{"formula": "Am(NO3)(SO4)·3H2O", "sg": "P21/m", "xc": "r2SCAN+rVV10", "EFG tensor eigenvalue V_zz for N [×10²¹ V/m²]": -0.69, "EFG asymmetry parameter η at the N site": 0.33, "N quadrupolar coupling magnitude [MHz]": 0.342, "N NQR frequency ν_NQR (highest line) [MHz]": 0.285, "EFG tensor eigenvalue V_zz for S [×10²¹ V/m²]": 0.58, "EFG asymmetry parameter η at the S site": 0.64}
{"formula": "iron nickel germanide (Fe4NiGe2)", "sg": "R-3m", "xc": "r²SCAN", "shear elastic modulus [GPa]": 60.6, "Young's modulus [GPa]": 161, "lateral contraction ratio ν": 0.32, "D_calc [g/cm3]": 8.32, "hydrostatic bulk modulus [GPa]": 150, "universal elastic anisotropy index": 0.63}